CaV4O6 in Cmcm was studied in r2SCAN meta-GGA, where its shear modulus of elasticity equals 82 GPa and its E-modulus equals 213 GPa.

Within r²SCAN+rVV10, cubic ordered Cd0.75Zn0.25Se in P-43m, #215 is found to have a shear modulus of elasticity of 17 GPa and an E-modulus of 47 GPa.